First-principles data

the aqueous equilibrium [Ga(H2PO4)(H2O)5]²⁺ + H2PO4⁻ ⇌ [Ga(H2PO4)2(H2O)4]⁺ + H2O (ligand, in any protonation state: phosphate) was studied in ωB97M-V/SMD//B3LYP-D4 with 12 explicit outer waters (remark: this method missed its lab check; the method's mean absolute error on like measurements is 1.8 log units), where its log10 of the binding constant at 25 °C equals -0.6 and its standard Gibbs energy of reaction at 25 °C equals 3.4 kJ/mol.
[Fe(H₂O)₆]²⁺ + C₂H₃O₂⁻ = [Fe(C₂H₃O₂)(H₂O)₅]⁺ + H₂O (aqueous) (ligand, in any protonation state: acetate) was studied in r²SCAN-D4/SMD//B3LYP-D4 with 12 explicit outer waters (remark: the same calculation in ωB97M-V/SMD missed its lab check; the method's mean absolute error on like measurements is 1.9 log units), where its log10 of the binding constant at 25 °C equals 2.9.
the aqueous equilibrium [Cu(H2O)4]⁺ + C2O4²⁻ ⇌ [Cu(C2O4)(H2O)]⁻ + 3 H2O (ligand, in any protonation state: oxalate) was studied in DLPNO-CCSD(T)/CBS//B3LYP-D4 plus ωB97M-V/SMD solvation with no outer waters (remark: the same calculation in ωB97M-V/SMD missed its lab check; the method's mean absolute error on like measurements is 9.5 log units), where its log10 of the binding constant at 25 °C equals 13.5.
the binding of C₄H₄O₅²⁻ to [Ni(H₂O)₆]²⁺ yielding [Ni(C₄H₄O₅)(H₂O)₅] + H₂O in aqueous solution (ligand, in any protonation state: L-malate) was studied in LC-ωPBE-D3(BJ)/SMD//B3LYP-D4 with no outer waters (remark: the same calculation in ωB97M-V/SMD missed its lab check; the method's mean absolute error on like measurements is 8.8 log units), where its log10 of the binding constant at 25 °C equals 11.8.
Within ωB97M-V/SMD//B3LYP-D4 with 12 explicit outer waters plus a DLPNO-CCSD(T) correction found without them, the aqueous equilibrium [Al(H2O)6]³⁺ + C4H4O4²⁻ ⇌ [Al(C4H4O4)(H2O)5]⁺ + H2O (ligand, in any protonation state: succinate) (remark: the same calculation in ωB97M-V/SMD missed its lab check; the method's mean absolute error on like measurements is 2.3 log units) is found to have a log10 of the binding constant at 25 °C of 5.6.
Within ωB97M-V/SMD//B3LYP-D4 with 12 explicit outer waters, the binding of H₂P₂O₇²⁻ to [Cu(H₂O)₆]²⁺ yielding [Cu(H₂P₂O₇)(H₂O)₅] + H₂O in aqueous solution (ligand, in any protonation state: pyrophosphate) (remark: this method missed its lab check; the method's mean absolute error on like measurements is 1.8 log units) is found to have a log10 of the binding constant at 25 °C of 4.0 and a standard Gibbs energy of reaction at 25 °C of -22.9 kJ/mol.
Within PBE0-D3(BJ)/SMD//B3LYP-D4 with 12 explicit outer waters, aqueous-phase ligand substitution ([Cu(C₃H₄N₂)(H₂O)₃]⁺ + C₃H₄N₂ → [Cu(C₃H₄N₂)₂]⁺ + 3 H₂O) (ligand, in any protonation state: pyrazole) (remark: the same calculation in ωB97M-V/SMD missed its lab check; the method's mean absolute error on like measurements is 2.2 log units) is found to have a log10 of the binding constant at 25 °C of 2.0.
Within ωB97M-V/SMD//B3LYP-D4 with 12 explicit outer waters, [CeF₂(H₂O)₆]⁺(aq) + F⁻(aq) ⇌ [CeF₃(H₂O)₃](aq) + 3 H₂O (remark: this method missed its lab check; the method's mean absolute error on like measurements is 1.8 log units) is found to have a log10 of the binding constant at 25 °C of -5.5 and a standard Gibbs energy of reaction at 25 °C of 31.6 kJ/mol.
Within r²SCAN-D4/SMD//B3LYP-D4 with no outer waters, the anation of [Y(H₂O)₈]³⁺ by NO₃⁻ in aqueous medium to yield [Y(NO₃)(H₂O)₇]²⁺ and H₂O (ligand, in any protonation state: nitrate) (remark: the same calculation in ωB97M-V/SMD missed its lab check; the method's mean absolute error on like measurements is 8.8 log units) is found to have a log10 of the binding constant at 25 °C of 2.4.
the aqueous equilibrium [Fe(H2O)6]³⁺ + C2O4²⁻ ⇌ [Fe(C2O4)(H2O)4]⁺ + 2 H2O (ligand, in any protonation state: oxalate) was studied in ωB97M-V/SMD//B3LYP-D4 with no outer waters (remark: this method missed its lab check; the method's mean absolute error on like measurements is 8.1 log units), where its log10 of the binding constant at 25 °C equals 26.3 and its standard Gibbs energy of reaction at 25 °C equals -150.0 kJ/mol.
the conversion of [Zn(H₂O)₆]²⁺ to dissolved [Zn(C₃H₅NO₂S)(H₂O)₂] in water with uptake of one C₃H₅NO₂S²⁻ and loss of 4 H₂O (ligand, in any protonation state: L-cysteinate) was studied in ωB97M-V/C-PCM//B3LYP-D4 with no outer waters (remark: the same calculation in ωB97M-V/SMD missed its lab check), where its log10 of the binding constant at 25 °C equals 28.3.
Within r²SCAN-D4/SMD//B3LYP-D4 with 12 explicit outer waters, the aqueous-phase ligand substitution step [Pt(H₂O)₄]²⁺ + NH₃ ⇄ [Pt(NH₃)(H₂O)₃]²⁺ + H₂O (remark: the same calculation in ωB97M-V/SMD missed its lab check; the method's mean absolute error on like measurements is 1.9 log units) is found to have a log10 of the binding constant at 25 °C of 13.2.
the complexation reaction [Cr(H₂O)₆]³⁺ + C₆H₄O₂²⁻ = [Cr(C₆H₄O₂)(H₂O)₄]⁺ + 2 H₂O in water (ligand, in any protonation state: catecholate) was studied in ωB97M-V/C-PCM//B3LYP-D4 with no outer waters (remark: the same calculation in ωB97M-V/SMD missed its lab check), where its log10 of the binding constant at 25 °C equals 63.9.
Within ωB97M-V/C-PCM//B3LYP-D4 with no outer waters, the reaction [Co(HO₂)(H₂O)₅]⁺ + HO₂⁻ ⇌ [Co(HO₂)₂(H₂O)₃] + 2 H₂O in aqueous solution (ligand, in any protonation state: peroxide) (remark: the same calculation in ωB97M-V/SMD missed its lab check) is found to have a log10 of the binding constant at 25 °C of 15.1.
the aqueous equilibrium [Cd(H2O)7]²⁺ + NH2OH ⇌ [Cd(NH2OH)(H2O)5]²⁺ + 2 H2O (ligand, in any protonation state: hydroxylamine) was studied in ωB97M-V/C-PCM//B3LYP-D4 with no outer waters (remark: the same calculation in ωB97M-V/SMD missed its lab check), where its log10 of the binding constant at 25 °C equals 2.3.
Within ωB97M-V/SMD//B3LYP-D4 with 12 explicit outer waters, aqueous-phase ligand substitution ([Cu(H₂O)₄]⁺ + C₇H₆N₂ → [Cu(C₇H₆N₂)(H₂O)₂]⁺ + 2 H₂O) (ligand, in any protonation state: benzimidazole) (remark: this method missed its lab check; the method's mean absolute error on like measurements is 1.8 log units) is found to have a log10 of the binding constant at 25 °C of 4.7 and a standard Gibbs energy of reaction at 25 °C of -26.7 kJ/mol.
the aqueous equilibrium [In(H2O)6]³⁺ + C7H6N2 ⇌ [In(C7H6N2)(H2O)5]³⁺ + H2O (ligand, in any protonation state: benzimidazole) was studied in ωB97M-V/C-PCM//B3LYP-D4 with no outer waters (remark: the same calculation in ωB97M-V/SMD missed its lab check), where its log10 of the binding constant at 25 °C equals 6.9.
Within LC-ωPBE-D3(BJ)/SMD//B3LYP-D4 with no outer waters, the aqueous-phase ligand substitution [Co(H₂O)₆]²⁺ + C₂H₃O₃⁻ → [Co(C₂H₃O₃)(H₂O)₄]⁺ + 2 H₂O (ligand, in any protonation state: glycolate) (remark: the same calculation in ωB97M-V/SMD missed its lab check; the method's mean absolute error on like measurements is 8.8 log units) is found to have a log10 of the binding constant at 25 °C of 6.6.
the aqueous equilibrium [SnF3]⁻ + F⁻ ⇌ [SnF4]²⁻ was studied in PBE0-D3(BJ)/SMD//B3LYP-D4 with 12 explicit outer waters (remark: the same calculation in ωB97M-V/SMD missed its lab check; the method's mean absolute error on like measurements is 2.2 log units), where its log10 of the binding constant at 25 °C equals -3.7.
the aqueous equilibrium [Bi(H2O)8]³⁺ + C6H4O2²⁻ ⇌ [Bi(C6H4O2)(H2O)3]⁺ + 5 H2O (ligand, in any protonation state: catecholate) was studied in LC-ωPBE-D3(BJ)/SMD//B3LYP-D4 with no outer waters (remark: the same calculation in ωB97M-V/SMD missed its lab check; the method's mean absolute error on like measurements is 8.8 log units), where its log10 of the binding constant at 25 °C equals 45.8.
the aqueous equilibrium [Ru(C2H7NO)(H2O)4]³⁺ + C2H7NO ⇌ [Ru(C2H7NO)2(H2O)2]³⁺ + 2 H2O (ligand, in any protonation state: ethanolamine) was studied in PBE0-D3(BJ)/SMD//B3LYP-D4 with 12 explicit outer waters (remark: the same calculation in ωB97M-V/SMD missed its lab check; the method's mean absolute error on like measurements is 2.2 log units; a structure keeps a stray imaginary mode), where its log10 of the binding constant at 25 °C equals 9.2.
Within ωB97M-V/C-PCM//B3LYP-D4 with no outer waters, [Zn(H₂O)₆]²⁺ + C₃H₁₀N₂ = [Zn(C₃H₁₀N₂)(H₂O)₄]²⁺ + 2 H₂O (aqueous) (ligand, in any protonation state: 1,3-diaminopropane) (remark: the same calculation in ωB97M-V/SMD missed its lab check) is found to have a log10 of the binding constant at 25 °C of 12.8.
the ligand exchange [CeF(H₂O)₇]³⁺ + F⁻ → [CeF₂(H₂O)₆]²⁺ + H₂O in water was studied in r²SCAN-D4/SMD//B3LYP-D4 with 12 explicit outer waters (remark: the same calculation in ωB97M-V/SMD missed its lab check; the method's mean absolute error on like measurements is 1.9 log units), where its log10 of the binding constant at 25 °C equals 6.5.
the complexation reaction [In(H₂O)₆]³⁺ + C₃H₂O₄²⁻ = [In(C₃H₂O₄)(H₂O)₄]⁺ + 2 H₂O in water (ligand, in any protonation state: malonate) was studied in PBE0-D3(BJ)/SMD//B3LYP-D4 with 12 explicit outer waters (remark: the same calculation in ωB97M-V/SMD missed its lab check; the method's mean absolute error on like measurements is 2.2 log units), where its log10 of the binding constant at 25 °C equals 9.9.
the aqueous-phase ligand substitution [Pt(H₂O)₄]²⁺ + C₅H₇O₂⁻ → [Pt(C₅H₇O₂)(H₂O)₂]⁺ + 2 H₂O (ligand, in any protonation state: acetylacetonate) was studied in r²SCAN-D4/SMD//B3LYP-D4 with no outer waters (remark: the same calculation in ωB97M-V/SMD missed its lab check; the method's mean absolute error on like measurements is 8.8 log units), where its log10 of the binding constant at 25 °C equals 31.3.
the aqueous equilibrium [Ca(H2O)9]²⁺ + NH3 ⇌ [Ca(NH3)(H2O)7]²⁺ + 2 H2O was studied in r²SCAN-D4/SMD//B3LYP-D4 with no outer waters (remark: the same calculation in ωB97M-V/SMD missed its lab check; the method's mean absolute error on like measurements is 8.8 log units), where its log10 of the binding constant at 25 °C equals 3.8.
Within PBE0-D3(BJ)/SMD//B3LYP-D4 with no outer waters, the aqueous ligand substitution [ZrCl₅(H₂O)]⁻ + Cl⁻ → [ZrCl₆]²⁻ + H₂O (remark: the same calculation in ωB97M-V/SMD missed its lab check; the method's mean absolute error on like measurements is 8.8 log units) is found to have a log10 of the binding constant at 25 °C of 4.8.
Within ωB97M-V/C-PCM//B3LYP-D4 with no outer waters, [Mn(H₂O)₆]²⁺ + C₃H₃N₂⁻ = [Mn(C₃H₄N₂)(OH)(H₂O)₄]⁺ + H₂O (aqueous) (ligand, in any protonation state: imidazole) (remark: the same calculation in ωB97M-V/SMD missed its lab check) is found to have a log10 of the binding constant at 25 °C of 12.7.
Within ωB97M-V/SMD//B3LYP-D4 with 12 explicit outer waters, the aqueous equilibrium [Y(H2O)8]³⁺ + H2PO4⁻ ⇌ [Y(H2PO4)(H2O)7]²⁺ + H2O (ligand, in any protonation state: phosphate) (remark: this method missed its lab check; the method's mean absolute error on like measurements is 1.8 log units) is found to have a log10 of the binding constant at 25 °C of 2.6 and a standard Gibbs energy of reaction at 25 °C of -14.7 kJ/mol.
the aqueous equilibrium [Co(H2O)6]³⁺ + C6H5O7³⁻ ⇌ [Co(C6H5O7)(H2O)3] + 3 H2O (ligand, in any protonation state: citrate) was studied in ωB97M-V/C-PCM//B3LYP-D4 with no outer waters (remark: the same calculation in ωB97M-V/SMD missed its lab check), where its log10 of the binding constant at 25 °C equals 68.0.
the formation of [Ga(C₆H₅N₃)(H₂O)₅]³⁺ from [Ga(H₂O)₆]³⁺ and C₆H₅N₃ in water with loss of H₂O (ligand, in any protonation state: benzotriazole) was studied in r²SCAN-D4/SMD//B3LYP-D4 with 12 explicit outer waters (remark: the same calculation in ωB97M-V/SMD missed its lab check; the method's mean absolute error on like measurements is 1.9 log units), where its log10 of the binding constant at 25 °C equals -1.9.
Within PBE0-D3(BJ)/SMD//B3LYP-D4 with no outer waters, the reaction [Ru(C₂O₄)(H₂O)₄]⁺ + C₂O₄²⁻ ⇌ [Ru(C₂O₄)₂(H₂O)₂]⁻ + 2 H₂O in aqueous solution (ligand, in any protonation state: oxalate) (remark: the same calculation in ωB97M-V/SMD missed its lab check; the method's mean absolute error on like measurements is 8.8 log units) is found to have a log10 of the binding constant at 25 °C of 20.4.